compound; space group; system; theory; remark; result
La2Zr2O7 pyrochlore; -; -0.8% [001] uniaxial strain; SCAN; -; hole conductivity effective mass (directional harmonic mean) 0.848 m₀
Na2BiNbO6; R3, rhombohedral; -; DFT (LDA); -; hole conductivity effective mass (directional harmonic mean) 3.469 m₀
KLaSn2O6; P4/mmm; -; DFT-PBE; doubtful; hole conductivity effective mass (directional harmonic mean) 2.215 m₀
Sb2SSeTe; R3m; +1.5% biaxial strain in the (0001) plane; PBE+D3(BJ); -; "hole conductivity effective mass (directional harmonic mean) 0.196 m₀; E(ε) − E(0) 3.223 meV atom⁻¹; average of the two in-plane principal stresses (tension taken as positive) 1.279 GPa"
Sc5Al2N7; C2/m, monoclinic; -; DFT-PBE; doubtful: the gap is so narrow that the bands may be inverted; hole conductivity effective mass (directional harmonic mean) 0.400 m₀
Lu3TaO7; Cmmm, orthorhombic; -; DFT-PBE; doubtful; hole conductivity effective mass (directional harmonic mean) 0.733 m₀
In3GaSe3S; -; 2D sheet, ε_biax = +2.4% in plane; DFT-r2SCAN; -; hole conductivity effective mass (directional harmonic mean) 2.552 m₀
InAlO3; R3m; -; DFT-PBEsol; doubtful; hole conductivity effective mass (directional harmonic mean) 1.486 m₀
Na2H2OSe; Pm, monoclinic; at p = 4 GPa; DFT (LDA); doubtful; hole conductivity effective mass (directional harmonic mean) 0.763 m₀
LiLaNb2O7; I-4m2; -; DFT-r2SCAN; -; hole conductivity effective mass (directional harmonic mean) 1.518 m₀
Y2GeO5; C2/c, monoclinic; +2.4% biaxial strain parallel to (100), zero out-of-plane strain; DFT-PBEsol; doubtful; hole conductivity effective mass (directional harmonic mean) 1.765 m₀
NaH2N; P42/ncm, tetragonal; -; DFT-r2SCAN; doubtful; hole conductivity effective mass (directional harmonic mean) 2.710 m₀
ZrTi3O8; Cm, monoclinic; (010) plane strained biaxially by -1.5%; vdW-DF-C09; -; hole conductivity effective mass (directional harmonic mean) 2.442 m₀
SrAl2HfO6; P-3m1; -; rSCAN; doubtful; hole conductivity effective mass (directional harmonic mean) 1.512 m₀
CsPbI3; I4/mcm, tetragonal; -; DFT-PBEsol; -; hole conductivity effective mass (directional harmonic mean) 0.184 m₀
CdZnIn4O8; F-43m; +0.75% uniaxial strain along [001]; DFT-PBEsol; doubtful; hole conductivity effective mass (directional harmonic mean) 2.646 m₀